Simulation summary

cubic MgTiCuZn (space group F-43m, #216) by HSE06 hybrid DFT => computed band gap 0.0 eV
trigonal TiCuAl<sub>4</sub> (space group P3m1, #156) by HSE03 => computed band gap 0.0 eV
hexagonal NaAlAsH (space group P6<sub>3</sub>mc, #186), at 9 GPa by HSE06 hybrid DFT => computed band gap 2.6 eV
RbAgTe (space group P63/mmc), on the lattice of CsAgTe by DFT (PBEsol) => computed band gap 0.3 eV
rhombohedral BaSrAuGa (space group R3m, #160) by DFT-LDA => computed band gap 0.0 eV
tetragonal BeCu<sub>2</sub>GeSe<sub>4</sub> (space group I-42m, #121) by r²SCAN+SOC => computed band gap 0.0 eV
trigonal MgCa<sub>2</sub>F<sub>6</sub> (space group P-31m, #162), -3% uniaxial strain along [0001] by GLLB-SC (remark: doubtful: the differences between the cells may be largely numerical noise or rounding) => computed band gap 12.5 eV
rhombohedral ordered Mg<sub>0.25</sub>Cd<sub>0.75</sub>S<sub>0.5</sub>Se<sub>0.5</sub> (space group R3m, #160) by HSE06 hybrid DFT => computed band gap 1.8 eV